ZrS2, sheet, -0.75% biaxial strain in its plane | GFN1-xTB (tight binding) | wavenumber of the lowest-lying optical phonon at the Brillouin zone centre (negative if imaginary) 170.2 cm⁻¹
Pd3Co3Mn2 in P-4m2, tetragonal, in the unit cell of Mn2Co3Ni3 | GGA-PBE | density of electronic states g(E) within roughly 0.2 eV on either side of the Fermi level 1.187 states/eV per atom | spin polarization around the Fermi energy 26.79 % | largest single-site spin moment (m_max) 3.132 Bohr magnetons
TaNbCl8 in P422 | PET-OMat-S (machine-learned potential) (remark: without LO-TO splitting) | maximum zone-center phonon frequency (no LO-TO splitting) 343 cm⁻¹
BeLiAgS2 in I-4m2, tetragonal | PET-OMat-S (machine-learned potential) | average volume per atom 15.8 Å³/atom